Formula, Case, Method, Remark, IR intensity per cell summed over both in-plane directions [km/mol]
"SiO₂(101) (α-cristobalite, 4.9 single silanols/nm²)", "band of the rock of CH3 bonded to Si (the highest in wavenumber of 3 such; 2 modes per cell) at the reacting site after the step O-H* + SiMe3(OMe) → O-SiMe2(OMe)* + CH4, cell area 1.6 nm²", PBEsol, "not checked against measurements; the product may have lower forms; rough, from few k-points", 290